Q: What does PBEsol give for F_i in an m-HfO2(001) stack with Ti3AlC(001) electrodes on both sides (at a depth of 4.1 Å into the electrode from interface 1, 7.5×10¹³ cm⁻²) (remark: one site in one model)?
A: The Bader charge of the F atom is -1.00 e.